r2SCAN+rVV10 gives P21/c-Hf0.5Zr0.5O2 (epitaxially strained to the (011) plane of the polar phase at +1% biaxial strain, in its own lowest-energy orientation, single Hf16Zr16O64 SQS) a mean Hf charge state from Bader partitioning, positive for electron loss of 2.72 e, a mean Zr charge state from Bader partitioning, positive for electron loss of 2.68 e and a mean O charge state from Bader partitioning, positive for electron loss of -1.35 e.

r2SCAN+rVV10 gives polar orthorhombic (Pca21) HfO2 ((001) epitaxial film, in-plane biaxial strain +1%) a mean Hf charge state from Bader partitioning, positive for electron loss of 2.74 e and a mean O charge state from Bader partitioning, positive for electron loss of -1.37 e.